[PBEsol+D3] InGa2AlP3Sb (Pm) (remark: doubtful: it includes the strain energy of another functional's geometry): excess enthalpy over a mechanical mixture of R3m In3AlP3Sb and R3m Ga3AlP3Sb = 17.55 meV per atom